First-principles data

[r2SCAN shifted to the HSE06 gap] CsSc3(SeO3)2F6 (space group P-3m1): refractive index at 589 nm (across c) = 1.70, refractive index at 589 nm (along c) = 1.57
[r2SCAN] Rb3Nb3O6(BO3)2 (space group P31m): distance to the next valence band = 0.00 eV
[r2SCAN] Mn3FeAl4 (space group P4/mmm): volume = 13.6 Å³ per atom
[r2SCAN] Eu3Os2O10 (space group C2/m): electrons per atom (filled shells, O 2p) = 4.8, band centre from the Fermi level (filled shells, O 2p) = -3.80 eV
[r2SCAN] LaRh2GeBi (space group P4/nmm): bulk modulus = 118 GPa
[r2SCAN] ZrTa2P (space group Cmcm): colour CIELAB (L*) = 76, colour CIELAB (a*) = 2, colour CIELAB (b*) = 2, colour CIELAB (C*) = 3
[r2SCAN] SrGa2O4 (space group P21): mean Bader charge (Sr) = 1.66 e, mean Bader charge (Ga) = 1.91 e, mean Bader charge (O) = -1.37 e
[r2SCAN+rVV10] Ba3Nb2S7 (space group I4/mmm): volume = 24.6 Å³ per atom
[r2SCAN+rVV10] Rb3YTh2Te6 (space group C2/m): formation energy = -1.46 eV per atom
[r2SCAN] Sc4Ga3Al (space group Pmm2): nearest neighbours (Ga–Al) = 2.54 Å, nearest neighbours (Ga–Ga) = 2.54 Å, nearest neighbours (Sc–Ga) = 2.86 Å
[r2SCAN] TmRhSn (space group P-62m), Sn-119 Mossbauer data: isomer shift against CaSnO3 or SnO2 (Sn) = 1.67 mm/s, quadrupole splitting (Sn) = 0.87 mm/s, field gradient Vzz (Sn) = -9.35 ×10²¹ V/m², field gradient's asymmetry (Sn) = 0.87
[r2SCAN] PrGa2 (space group P6/mmm): states at the Fermi level per eV per atom of its element (Pr 5d) = 0.82, states at the Fermi level per eV per atom of its element (Ga 4s) = 0.008, states at the Fermi level per eV per atom of its element (Ga 4p) = 0.19
[r2SCAN shifted to the HSE06 gap] LaYS2F2 (space group P4mm): refractive index at 589 nm (across c) = 2.47, refractive index at 589 nm (along c) = 2.27
[r2SCAN] SnB2S4 (space group P21/c): volume = 18.8 Å³ per atom
[r2SCAN] LaCuSnS3 (space group P21/m): distance to the next valence band = 0.04 eV
[r2SCAN+rVV10 shifted to the HSE06 gap] C11H13N5 (space group P-1): refractive index at 589 nm (at 39° from c) = 1.53, refractive index at 589 nm (nearly perpendicular to the ac plane) = 1.67, refractive index at 589 nm (at 45° from a) = 1.96
[r2SCAN] LiCa2NS (space group P4/mmm): formation energy = -1.42 eV per atom
[r2SCAN] K2Na2Sm4Nb2O13 (space group C2/c): formation energy = -3.10 eV per atom
[HSE06] CaCrF5 (space group C2/c): calculated least direct gap = 5.18 eV
[r2SCAN+rVV10] Cs5OCl2F (space group Cmc21): hole mass (along a) = 2.9 m_e
[r2SCAN] Zr4Ni2H9 (space group P-1): interband ε2 (0.5 eV) = 60, interband ε2 (0.75 eV) = 35, interband ε2 (1 eV) = 27, interband ε2 (1.25 eV) = 23, interband ε2 (1.5 eV) = 21, interband ε2 (2 eV) = 17
[r2SCAN] HfPd7Ge2 (space group I4/mmm): elastic constant (C11) = 235 GPa, elastic constant (C12) = 153 GPa, elastic constant (C13) = 127 GPa, elastic constant (C33) = 241 GPa, elastic constant (C44) = 63.1 GPa, elastic constant (C66) = 89.0 GPa
[r2SCAN+rVV10] MgAl2H8 (space group P-3m1): quadrupole coupling size (Al) = 8.60 MHz, highest NQR line (Al) = 2.58 MHz
[r2SCAN] Ni2Rh6Ga (space group C2/c): volume = 13.2 Å³ per atom